Simulation summary

r2SCAN gives KSrNb2O6F in Immm, No. 71 a bulk modulus of 77 GPa. r2SCAN predicts that NbNi4Au in F-43m has an ε2 at 3 eV excluding the intraband (Drude) term of 18 and an ε2 at 5 eV excluding the intraband (Drude) term of 6.5. r2SCAN+rVV10 gives Ag2PbIrCl8 in P2/m, No. 10 a ⟨q_Bader⟩(Ag) of 0.67 e, a ⟨q_Bader⟩(Pb) of 1.35 e, a ⟨q_Bader⟩(Ir) of 1.14 e and a ⟨q_Bader⟩(Cl) of -0.48 e. r2SCAN+rVV10 gives tantalum pentafluoride in Pnma, No. 62 an electron effective mass of 5.00 m_e. r2SCAN predicts that LaAuAl in Imm2, No. 44 has an ε2 at 3 eV excluding the intraband (Drude) term of 9.5 and an ε2 at 5 eV excluding the intraband (Drude) term of 7.5. r2SCAN predicts that Sc8As4PS3 in R-3m has a bulk modulus of 97 GPa. r2SCAN predicts that CoAl2S4 in Fd-3m has an absolute value of the nuclear quadrupole coupling constant of aluminum of 0.537 MHz, a highest nuclear quadrupole resonance frequency of aluminum of 0.160 MHz, an electric field gradient Vzz at S of 2.18 ×10²¹ V/m², an EFG asymmetry parameter η at the S site of 0.02, an absolute value of the nuclear quadrupole coupling constant of sulfur of 3.65 MHz and a highest nuclear quadrupole resonance frequency of sulfur of 1.83 MHz. r2SCAN+rVV10 gives CsGdMgSe3 in Cmcm an electron effective mass me* along the c direction of 9.6 m_e and an electron m* (∥ a) of 17 m_e. r2SCAN predicts that CaAlSiH in P3m1, No. 156 has a ⟨q_Bader⟩(Ca) of 1.44 e, a ⟨q_Bader⟩(Al) of 1.90 e, a ⟨q_Bader⟩(Si) of -2.48 e and a ⟨q_Bader⟩(H) of -0.86 e. r2SCAN predicts that Y3Pt2Sn3 in Cmcm, No. 63 has a Sn 5p electron count per atom (filled states) of 3.0 and a centre of gravity of the occupied Sn 5p states with respect to the Fermi energy of -3.03 eV. r2SCAN predicts that Ti6CoN in P-1, No. 2 has a ρ × λ (worst axis) of 42.6 ×10⁻¹⁶ Ω m². r2SCAN gives La2MgPd4As3 in P-4m2, No. 115 an ε2 at 3 eV excluding the intraband (Drude) term of 12 and an ε2 at 5 eV excluding the intraband (Drude) term of 7.6.